Simulation summary

1. Al2Ga2InAs5 in I-4m2, tetragonal: HSE06+D3(BJ) calculated smallest direct gap 1.495 eV
2. C54-titanium disilicide, +1.5% biaxial strain in the (010) plane: SevenNet-l3i5 (machine-learned potential) energy relative to the unstrained cell 6.250 meV/atom, mean in-plane stress, positive in tension 4.545 GPa